Relaxed structures from a DFT study of NbI5 adsorbed on Si-terminated NbSi2(10-12) precovered with 3.3 N(CH3)2 per nm²

They can include metastable forms and reference structures, such as a clean host or a free molecule. Learned potentials proposed many of the starting structures, and made any amorphous part.

A slab (C10H30I5N5Nb28Si60), relaxed in rev-vdW-DF2 with the first 45 atoms held:
138
Lattice="14.3393 0 0 -4.658 10.7008 0 0 0 25" pbc="T T F"
Si 10.837 1.617 6
Si 6.56 2.243 6.037
Si -0.275 5.184 6
Si 9.787 5.81 6.037
Si 2.952 8.751 6
Si -1.325 9.377 6.037
Si 13.782 0.504 6.487
Si 2.67 4.071 6.487
Si 5.897 7.638 6.487
Nb 8.364 0.541 6.881
Si 4.105 1.081 6.863
Nb 11.592 4.108 6.881
Si 7.332 4.648 6.863
Nb 0.479 7.674 6.881
Si 10.559 8.215 6.863
Nb 0.284 2.986 7.313
Nb 3.511 6.553 7.313
Nb 6.738 10.12 7.313
Nb 1.702 0.082 7.744
Nb 4.929 3.648 7.744
Nb 8.156 7.215 7.744
Si 9.119 3.031 7.763
Si -1.993 6.598 7.763
Si 1.234 10.165 7.763
Si 12.238 1.901 8.138
Si 1.126 5.468 8.138
Si 4.353 9.035 8.138
Si 6.803 2.023 8.588
Si 2.526 2.649 8.626
Si 10.03 5.59 8.588
Si 5.753 6.216 8.626
Si -1.082 9.157 8.588
Si 8.981 9.783 8.626
Si 9.748 0.911 9.076
Si -1.364 4.478 9.076
Si 1.863 8.045 9.076
Nb 4.331 0.947 9.47
Si 0.071 1.487 9.451
Nb 7.558 4.514 9.47
Si 3.298 5.054 9.451
Nb 10.785 8.081 9.47
Si 6.525 8.621 9.451
Nb 10.589 3.393 9.901
Nb -0.523 6.96 9.901
Nb 2.704 10.526 9.901
Nb 12.019 0.51 10.339
Si 5.078 3.421 10.302
Nb 0.893 4.083 10.302
Si 8.322 7.022 10.321
Nb 4.111 7.626 10.278
Si -2.793 10.581 10.336
Si 8.246 2.278 10.698
Si 11.442 5.855 10.702
Si 0.341 9.406 10.71
Si 4.933 10.174 11.132
Si 2.685 2.419 11.196
Si 12.825 3.068 11.209
Si 5.904 5.995 11.233
Si 1.716 6.641 11.176
Si 9.153 9.553 11.229
Si 5.75 1.266 11.713
Si 8.955 4.897 11.744
Si -2.163 8.45 11.774
Nb 0.309 1.421 11.99
Nb 3.509 4.965 12.012
Nb 6.719 8.502 11.976
Si -0.723 5.463 12.145
Si 10.463 1.849 12.197
Si 2.531 9.011 12.185
Nb 6.594 3.747 12.321
Nb 3.361 0.222 12.437
Nb 9.775 7.338 12.44
Nb 7.967 0.828 12.865
Si 1.089 4.043 12.928
Nb 11.205 4.383 12.87
Si 4.362 7.479 12.888
Nb 0.108 7.933 12.884
Si 4.233 2.74 13.001
Si 12.284 0.241 13.059
Si -3.748 9.933 13.142
Si 7.259 6.282 13.238
Si 8.876 3.182 13.492
Si -2.265 6.747 13.547
Si 5.288 10.019 13.558
Si 0.984 10.278 13.605
Si -1.083 2.832 13.771
Si 2.067 6.382 13.884
N 6.728 0.383 14.85
N 9.921 3.842 14.827
H 6.951 3.908 14.806
N 6.667 5.992 14.866
N -1.178 7.374 14.855
I 2.48 1.317 14.988
H 10.683 1.878 15.021
Nb 13.927 0.463 15.145
H 5.592 2.165 15.051
H -0.439 5.399 15.111
H 8.981 5.694 15.233
I 9.353 8.272 15.173
H -1.974 9.312 15.169
H 5.319 4.418 15.321
H 3.081 9.256 15.252
H 3.248 4.169 15.351
C 6.388 4.673 15.379
H 6.374 8.012 15.371
N 2.405 6.08 15.579
C 6.167 1.468 15.672
C 10.354 2.704 15.655
C 9.555 4.924 15.746
C -0.839 6.219 15.713
H 4.968 6.967 15.685
C 6.078 7.014 15.706
C -1.519 8.499 15.737
C 2.769 10.167 15.776
C 2.968 4.87 16.146
H 6.988 2.018 16.162
H 10.468 5.368 16.175
H 1.544 7.887 16.219
H -0.601 8.886 16.215
H 3.664 10.665 16.182
H 9.524 2.353 16.297
H 11.19 3.006 16.301
H -1.737 5.865 16.251
H 6.708 4.579 16.437
H 5.5 1.059 16.453
I -0.405 2.957 16.535
H -0.096 6.511 16.461
H -2.219 8.186 16.529
I 6.82 10.453 16.503
H 8.946 4.531 16.581
C 2.17 7.075 16.608
H 2.102 9.901 16.615
H 2.233 4.365 16.8
H 3.859 5.098 16.761
H 6.411 6.893 16.754
H 3.121 7.51 16.978
H 1.662 6.623 17.481
I -3.923 10.461 17.778

A slab (C10H30I5N5Nb28Si60), relaxed in rev-vdW-DF2 with the first 45 atoms held:
138
Lattice="14.3393 0 0 -4.658 10.7008 0 0 0 25" pbc="T T F"
Si 10.837 1.617 6
Si 6.56 2.243 6.037
Si -0.275 5.184 6
Si 9.787 5.81 6.037
Si 2.952 8.751 6
Si -1.325 9.377 6.037
Si 13.782 0.504 6.487
Si 2.67 4.071 6.487
Si 5.897 7.638 6.487
Nb 8.364 0.541 6.881
Si 4.105 1.081 6.863
Nb 11.592 4.108 6.881
Si 7.332 4.648 6.863
Nb 0.479 7.674 6.881
Si 10.559 8.215 6.863
Nb 0.284 2.986 7.313
Nb 3.511 6.553 7.313
Nb 6.738 10.12 7.313
Nb 1.702 0.082 7.744
Nb 4.929 3.648 7.744
Nb 8.156 7.215 7.744
Si 9.119 3.031 7.763
Si -1.993 6.598 7.763
Si 1.234 10.165 7.763
Si 12.238 1.901 8.138
Si 1.126 5.468 8.138
Si 4.353 9.035 8.138
Si 6.803 2.023 8.588
Si 2.526 2.649 8.626
Si 10.03 5.59 8.588
Si 5.753 6.216 8.626
Si -1.082 9.157 8.588
Si 8.981 9.783 8.626
Si 9.748 0.911 9.076
Si -1.364 4.478 9.076
Si 1.863 8.045 9.076
Nb 4.331 0.947 9.47
Si 0.071 1.487 9.451
Nb 7.558 4.514 9.47
Si 3.298 5.054 9.451
Nb 10.785 8.081 9.47
Si 6.525 8.621 9.451
Nb 10.589 3.393 9.901
Nb -0.523 6.96 9.901
Nb 2.704 10.526 9.901
Nb 12.011 0.514 10.341
Si 5.077 3.423 10.294
Nb 0.895 4.089 10.307
Si 8.315 7.01 10.316
Nb 4.114 7.63 10.287
Si -2.789 10.583 10.33
Si 8.242 2.28 10.703
Si 11.443 5.85 10.701
Si 0.343 9.41 10.71
Si 4.932 10.184 11.142
Si 2.671 2.418 11.202
Si 12.825 3.073 11.216
Si 5.913 6.011 11.25
Si 1.725 6.633 11.17
Si 9.111 9.528 11.193
Si 5.751 1.274 11.697
Si 8.959 4.895 11.727
Si -2.124 8.41 11.764
Nb 0.29 1.411 12.022
Nb 3.53 4.956 11.99
Nb 6.724 8.513 11.978
Si -0.726 5.46 12.128
Si 10.448 1.863 12.213
Si 2.531 9.022 12.177
Nb 6.581 3.756 12.315
Nb 3.349 0.221 12.445
Nb 9.81 7.335 12.404
Nb 7.958 0.839 12.874
Si 1.095 4.085 12.939
Nb 11.197 4.394 12.882
Si 4.359 7.504 12.907
Nb 0.134 7.924 12.878
Si 4.225 2.733 13
Si -3.715 9.897 12.999
Si 12.251 0.239 13.062
Si 7.323 6.279 13.226
Si 8.839 3.221 13.505
Si -2.203 6.723 13.602
Si 5.264 10.002 13.584
Si 0.962 10.302 13.573
Si -1.177 2.808 13.78
Si 2.189 6.388 13.858
H 6.575 3.895 14.694
N 9.886 3.882 14.842
N 6.659 0.397 14.851
N 6.799 5.982 14.864
N -1.049 7.383 14.871
I 2.372 1.258 15.017
H 10.526 1.88 15.074
H 5.506 2.166 15.088
H -0.329 5.397 15.119
I 9.733 8.455 15.102
Nb 13.819 0.568 15.157
H 9.184 5.843 15.182
H 2.956 9.252 15.162
H -1.739 9.359 15.227
H 5.136 4.75 15.346
C 6.243 4.74 15.335
H 6.981 7.989 15.403
H 1.934 4.015 15.479
N 2.71 5.964 15.501
C 6.092 1.463 15.693
C 10.225 2.728 15.693
C 9.591 5.003 15.741
C -0.56 6.282 15.722
C -1.293 8.524 15.767
C 2.632 10.115 15.75
C 6.719 7.029 15.854
H 3.747 7.747 15.951
H 6.908 2.012 16.192
C 2.404 4.721 16.171
H 10.523 5.308 16.247
H 0.349 6.606 16.25
H -0.325 8.86 16.181
H 3.512 10.56 16.244
H 9.354 2.427 16.307
H 5.7 7.13 16.257
H 11.054 2.988 16.364
H 6.609 4.501 16.355
I 6.733 10.424 16.427
H 5.429 1.033 16.466
H 8.863 4.702 16.518
H -1.327 6.01 16.47
C 3.173 6.957 16.451
H 1.915 9.781 16.523
H 3.321 4.247 16.578
H -1.952 8.244 16.607
I -0.619 2.946 16.653
H 7.4 6.838 16.709
H 1.711 4.872 17.02
H 2.344 7.428 17.021
H 3.838 6.477 17.191
I -4.099 10.469 17.855

A slab (C10H30N5Nb27Si60), relaxed in rev-vdW-DF2 with the first 45 atoms held:
132
Lattice="14.3393 0 0 -4.658 10.7008 0 0 0 25" pbc="T T F"
Si 10.837 1.617 6
Si 6.56 2.243 6.037
Si -0.275 5.184 6
Si 9.787 5.81 6.037
Si 2.952 8.751 6
Si -1.325 9.377 6.037
Si 13.782 0.504 6.487
Si 2.67 4.071 6.487
Si 5.897 7.638 6.487
Nb 8.364 0.541 6.881
Si 4.105 1.081 6.863
Nb 11.592 4.108 6.881
Si 7.332 4.648 6.863
Nb 0.479 7.674 6.881
Si 10.559 8.215 6.863
Nb 0.284 2.986 7.313
Nb 3.511 6.553 7.313
Nb 6.738 10.12 7.313
Nb 1.702 0.082 7.744
Nb 4.929 3.648 7.744
Nb 8.156 7.215 7.744
Si 9.119 3.031 7.763
Si -1.993 6.598 7.763
Si 1.234 10.165 7.763
Si 12.238 1.901 8.138
Si 1.126 5.468 8.138
Si 4.353 9.035 8.138
Si 6.803 2.023 8.588
Si 2.526 2.649 8.626
Si 10.03 5.59 8.588
Si 5.753 6.216 8.626
Si -1.082 9.157 8.588
Si 8.981 9.783 8.626
Si 9.748 0.911 9.076
Si -1.364 4.478 9.076
Si 1.863 8.045 9.076
Nb 4.331 0.947 9.47
Si 0.071 1.487 9.451
Nb 7.558 4.514 9.47
Si 3.298 5.054 9.451
Nb 10.785 8.081 9.47
Si 6.525 8.621 9.451
Nb 10.589 3.393 9.901
Nb -0.523 6.96 9.901
Nb 2.704 10.526 9.901
Nb 12.003 0.493 10.302
Si 5.077 3.42 10.301
Nb 0.891 4.072 10.3
Si 8.319 7.012 10.306
Nb 4.118 7.631 10.302
Si -2.793 10.553 10.309
Si 8.225 2.286 10.715
Si 11.45 5.855 10.712
Si 0.327 9.42 10.732
Si 12.827 3.049 11.149
Si 4.938 10.182 11.133
Si 2.709 2.436 11.226
Si 1.727 6.628 11.2
Si 9.192 9.585 11.213
Si 5.926 6.036 11.297
Si 5.71 1.313 11.729
Si 8.953 4.891 11.734
Si -2.151 8.473 11.745
Nb 0.32 1.377 12.022
Nb 3.546 4.942 12.012
Nb 6.788 8.547 11.981
Si 10.421 1.893 12.188
Si -0.707 5.452 12.189
Si 2.521 9.024 12.196
Nb 3.332 0.222 12.4
Nb 6.555 3.776 12.354
Nb 9.799 7.365 12.372
Si 12.261 0.275 12.93
Nb 7.956 0.839 12.888
Si 1.122 3.866 12.889
Nb 11.183 4.394 12.897
Si 4.332 7.412 12.936
Nb 0.107 7.922 12.902
Si 4.153 2.666 13.151
Si -3.769 9.791 13.193
Si 7.383 6.318 13.269
Si 12.975 2.676 13.533
Si 5.093 9.815 13.51
Si 8.8 3.209 13.588
Si -2.302 6.797 13.561
Si 0.934 10.312 13.607
Si 1.842 6.077 13.836
N 6.705 0.39 14.865
N 9.97 3.848 14.874
N -1.234 7.437 14.899
N 6.941 6.373 14.965
H 10.625 1.827 15.126
H 5.708 2.256 15.069
H 6.197 4.411 15.071
H -1.942 9.436 15.074
H 2.386 3.546 15.236
H 9.319 5.845 15.211
H 2.954 9.208 15.229
H -0.602 5.433 15.278
H 7.745 8.298 15.251
N 2.257 5.639 15.495
C 6.139 5.364 15.622
C 6.214 1.508 15.69
C 10.45 2.731 15.724
H 5.071 5.653 15.663
C -1.636 8.599 15.711
C 9.652 4.972 15.775
C -0.881 6.342 15.828
C 7.084 7.579 15.758
C 2.648 10.103 15.783
H 6.103 8.078 15.925
C 2.472 4.307 16.025
H 2.019 7.616 16.142
H 7.067 1.991 16.197
H 11.394 3.026 16.212
H 10.562 5.239 16.338
H -0.776 8.927 16.321
H 3.539 10.541 16.265
H -2.474 8.339 16.386
H 5.499 1.145 16.454
H 9.699 2.5 16.504
H 3.477 4.205 16.483
H 8.867 4.684 16.5
H -1.741 6.109 16.484
H -0.04 6.652 16.462
C 2.439 6.668 16.498
H 1.921 9.819 16.569
H 6.494 5.188 16.658
H 3.51 6.834 16.741
H 1.723 4.074 16.809
H 7.512 7.339 16.751
H 1.929 6.396 17.443
